Q: What does r²SCAN give for bismuth ruthenium telluride (BiRuTe) (No. 14)?
A: The rms displacement along one axis at 298 K (Bi) is 0.069 Å, the rms displacement along one axis at 298 K (Ru) is 0.060 Å and the rms displacement along one axis at 298 K (Te) is 0.066 Å.

Task: estimate the r2SCAN+U result for zinc cobalt fluoride (ZnCoF4) (No. 14).
Answer: rms displacement along one axis at 298 K (Zn) 0.085 Å, rms displacement along one axis at 298 K (Co) 0.081 Å and rms displacement along one axis at 298 K (F) 0.107 Å

Task: estimate the r²SCAN result for K3V(O2)4 (I-42m).
Answer: rms displacement along one axis at 298 K (K) 0.167 Å, rms displacement along one axis at 298 K (V) 0.093 Å and rms displacement along one axis at 298 K (O) 0.132 Å

Task: estimate the r²SCAN result for lanthanum scandium sulfide (La3ScS6) (No. 58).
Answer: rms displacement along one axis at 298 K (La) 0.083 Å, rms displacement along one axis at 298 K (Sc) 0.090 Å and rms displacement along one axis at 298 K (S) 0.089 Å

Task: estimate the r²SCAN result for lutetium copper oxide (Lu2Cu2O5) (No. 33).
Answer: rms displacement along one axis at 298 K (Lu) 0.069 Å, rms displacement along one axis at 298 K (Cu) 0.079 Å and rms displacement along one axis at 298 K (O) 0.078 Å

Q: What does r²SCAN give for potassium lithium niobium oxide (KLi4NbO5) (No. 2)?
A: The rms displacement along one axis at 298 K (K) is 0.131 Å, the rms displacement along one axis at 298 K (Li) is 0.100 Å, the rms displacement along one axis at 298 K (Nb) is 0.067 Å and the rms displacement along one axis at 298 K (O) is 0.089 Å.

Q: What does r²SCAN give for the Zr-Ni-Al-Bi compound Zr2Ni2AlBi (No. 122)?
A: The rms displacement along one axis at 298 K (Zr) is 0.066 Å, the rms displacement along one axis at 298 K (Ni) is 0.070 Å, the rms displacement along one axis at 298 K (Al) is 0.074 Å and the rms displacement along one axis at 298 K (Bi) is 0.065 Å.

Task: estimate the r²SCAN result for phenakite-type lithium selenate.
Answer: rms displacement along one axis at 298 K (Li) 0.123 Å, rms displacement along one axis at 298 K (Se) 0.093 Å and rms displacement along one axis at 298 K (O) 0.121 Å

Task: estimate the r2SCAN+rVV10 result for ordered FeTe0.25Se0.75 (No. 38).
Answer: rms displacement along one axis at 298 K (Fe) 0.113 Å, rms displacement along one axis at 298 K (Te) 0.111 Å and rms displacement along one axis at 298 K (Se) 0.114 Å

Task: estimate the r2SCAN+U result for BaNi2(AsO4)2 (No. 148).
Answer: rms displacement along one axis at 298 K (Ba) 0.105 Å, rms displacement along one axis at 298 K (Ni) 0.073 Å, rms displacement along one axis at 298 K (As) 0.068 Å and rms displacement along one axis at 298 K (O) 0.090 Å

Task: estimate the r²SCAN result for Ba2Sr(BO3)2 (C2/m).
Answer: rms displacement along one axis at 298 K (Ba) 0.095 Å, rms displacement along one axis at 298 K (Sr) 0.086 Å, rms displacement along one axis at 298 K (B) 0.085 Å and rms displacement along one axis at 298 K (O) 0.108 Å

Task: estimate the r²SCAN result for CsSnF3 (Pnma).
Answer: rms displacement along one axis at 298 K (Cs) 0.166 Å, rms displacement along one axis at 298 K (Sn) 0.144 Å and rms displacement along one axis at 298 K (F) 0.187 Å